Simulation summary

β-Si₃N₄(0001) surface with 6.0 NH₂/nm² and 6.0 NH/nm², reaction Al-N-H* + BCl3 → Al-N-BCl2* + HCl (next cycle's ligand exchange; following N-H* + AlMe3 → N-AlMe2* + CH4 and then N-AlMe2* + NH3 → N-AlMe(NH2)* + CH4 and then N-AlMe(NH2)* + NH3 → N-Al(NH2)2* + CH4; the grafted Al is bonded to one N and two NH2 of the surface), 1.50 nm² supercell by r2SCAN+rVV10 => zero-point energy correction to the activation barrier from the adsorbed state -0.02 eV, change in zero-point energy from the separated reactants to the transition state 0.07 eV, zero-point vibrational energy (ZPVE) correction to the adsorption energy prior to reaction 0.09 eV, ΔZPVE from isolated reactants to isolated products -0.09 eV
(101) surface of α-cristobalite SiO₂ with 4.9 Q³ silanols per nm², reaction O-AlCl(OH)* + H2O → O-Al(OH)2* + HCl (co-reactant's ligand exchange; following O-H* + AlCl3 → O-AlCl2* + HCl and then O-AlCl2* + H2O → O-AlCl(OH)* + HCl; the grafted Al is bonded to one O and one OH of the surface), 1.63 nm² supercell by r2SCAN+rVV10 => zero-point energy correction to the activation barrier from the adsorbed state 0.01 eV, change in zero-point energy from the separated reactants to the transition state 0.08 eV, zero-point vibrational energy (ZPVE) correction to the adsorption energy prior to reaction 0.07 eV, ΔZPVE from isolated reactants to isolated products -0.06 eV
otherwise H-covered 3C-SiC(001)-2×1, reaction BH3(g) → BH2* + H* (dissociative adsorption) at the two atoms of one dimer (bare Si and bare Si), 1.52 nm² surface cell by r2SCAN+rVV10 => zero-point energy correction to the activation energy from the adsorbed state -0.02 eV, ΔE_ZPE of the TS with respect to the separated reactants 0.06 eV, ZPE contribution to the adsorption energy of the precursor state before reaction 0.09 eV, zero-point vibrational contribution to the energy of reaction, with the separated reactants as the zero of energy and the product as the final state 0.13 eV
(111)-oriented germanium in which every top surface atom carries one H atom, etch step (*Ge)3Ge(OH) + H2O(g) → (*Ge)2Ge(OH)2 + *GeH (H2O breaking the Ge-Ge back bond), 1.25 nm² surface cell by r2SCAN+rVV10 => ZPE correction to the activation energy from the adsorbed state -0.15 eV, ΔE_ZPE of the transition state vs. separated reactants -0.06 eV, zero-point contribution to the adsorption energy of the reactant 0.09 eV, zero-point energy difference, product minus isolated reactants 0.00 eV